## Cs2HoF5 (space group Pnma), (101) surface
band alignment in G0W0 (on r2SCAN's bands) results
remark: 4f levels left out
ionisation energy by G0W0: 9.31 eV
electron affinity by G0W0: -1.34 eV

## (310) orthorhombic Bi₂O₅Si surface (space group Cmc2₁, #36)
band alignment in G0W0 (on r2SCAN's bands) results
ionisation energy by G0W0: 7.86 eV
electron affinity by G0W0 at the most stable face: 3.34 eV